| compound | space group | case | theory | remark | result | measured |
|---|---|---|---|---|---|---|
| La3Au3Bi2AsH3 | No. 146 | - | SCAN | - | hole effective mass (harmonic mean over directions) 0.138 m_0 | - |
| Cr-Pt-Al compound CrPt2Al4 | No. 166 | - | vdW-DF2 | - | density of states within about 0.4 eV of the Fermi energy 0.219 states/eV per atom; maximum site-projected spin moment 2.805 Bohr magnetons | - |
| W-Ta-Mo compound W4Ta3Mo9 | No. 221 | +0.8% biaxial strain in the (110) plane | EAM (force field) | - | E_strain 2.781 meV atom⁻¹; average in-plane stress (tensile positive) 3.415 GPa | - |
| Ti3GaN2 (titanium gallium nitride) | No. 194 | - | optB88-vdW | - | density of states within about 0.4 eV of the Fermi energy 0.494 states/eV per atom | - |
| Bi5Sb3O14 | No. 2 | - | r2SCAN meta-GGA | doubtful: it includes the strain energy of another functional's geometry | E_form -1.36 eV per atom | - |
| ZrPtSi | Pnma | +2% uniaxial strain along [001], other dimensions held | GGA-PBEsol | - | E_strain 7.085 meV atom⁻¹; tension-positive uniaxial stress 6.865 GPa | - |
| Cr3Au | Pm-3n | - | r2SCAN+rVV10 | - | density of states within about 0.2 eV of the Fermi energy 1.074 states/eV per atom | - |
| TiCrP | P-62m | +2.4% biaxial strain in the (0001) plane, other dimensions held | PET-OMat-S (machine-learned potential) | - | E_strain 22.54 meV atom⁻¹; average in-plane stress (tensile positive) 10.92 GPa | - |
| C14H22CuN4 | No. 2 | at 1 GPa | r2SCAN+D3(BJ) | - | largest C–ligand distance in the first coordination shell 1.507 Å; volumetric strain -6.581 % | - |
| copper(II) molybdate | No. 15 | - | rVV10 | without LO-TO splitting | maximum zone-center phonon frequency (no LO-TO splitting) 815 cm^-1 | - |
| Cu-Zn-Ga compound Cu5Zn2Ga | No. 139 | +1.2% uniaxial strain along [110] | MACE-MPA-0 (machine-learned potential) | - | volume 12.9 Å3/atom | - |
| Co3Ni3Pt2 | R3m | - | PET-OMat-S (machine-learned potential) | - | volume 12.3 Å3/atom | - |
| tin(IV) sulfide | - | freestanding sheet | r2SCAN meta-GGA | without LO-TO splitting | maximum zone-center phonon frequency (no LO-TO splitting) 361 cm^-1 | - |
| tetragonal BTO | - | +1.2% uniaxial strain along [110] | TASK | - | theoretical E_gap 2.60 eV | unstrained BaTiO3 (tetragonal, P4mm): band gap = 3.2 eV (approximate) |
| C8H26Al2N4 | No. 2 | at 1.5 GPa | HSE06+D3 | - | theoretical E_gap 5.03 eV | - |
| MgCrMoO6 (magnesium chromium molybdenum oxide) | No. 8 | - | MACE-MPA-0 (machine-learned potential) | - | lowest ω_opt(Γ) (< 0 if imaginary) 70.17 cm^-1 | - |
| Nb-Mo-Cu-Al compound NbMoCu2Al4 | No. 5 | - | GGA-PBEsol | doubtful: it relaxed to a cell whose proportions differ from the given one's by over 8% | E_form -0.17 eV per atom | - |
| Ti-Ru-Al compound TiRu2Al5 | No. 47 | - | GGA-PBEsol | - | density of states within about 0.2 eV of the Fermi energy 0.342 states/eV per atom; G_H 66.69 GPa; modulus of elasticity (Hill average) 175.5 GPa; VRH Poisson's ratio 0.316; longitudinal wave speed c_L in a polycrystal 6.640 km s⁻¹; transverse acoustic velocity v_T in polycrystalline form 3.444 km s⁻¹ | - |
| TeAsBr | No. 12 | on the lattice of TeAsI | B1WC | - | theoretical E_gap 1.11 eV | - |
| V2Nb2C3 | C2/m | - | GGA-PBEsol | - | E_form -0.60 eV per atom | - |
| ordered Zn0.5Hg0.5Se | No. 11 | on the lattice of ZnHgS2 | rev-vdW-DF2 | - | average distance from each atom to its closest neighbor 2.445 Å; average distance from the Se site to its first coordination shell 2.550 Å | - |
| LiMgAsO4 | No. 82 | - | TM | - | volume 12.9 Å3/atom | - |
| Ni3Zn3Ga2 | Pmmm | - | r2SCAN+rVV10 | - | volume 12.2 Å3/atom | - |
| Yb-Pt compound YbPt5 | No. 8 | +1% biaxial strain in the (001) plane | HSE06 hybrid DFT | - | theoretical E_gap 0.00 eV | - |